First-principles data

r²SCAN gives the (11-22) surface of Zr5Al3C [P63/mcm] a work function of 3.6 eV.
In the lab, TiN (Fm-3m) shows a bulk modulus of 318 GPa (rock-salt). r²SCAN predicts that TiN has a bulk modulus B$_0$ of 298 GPa.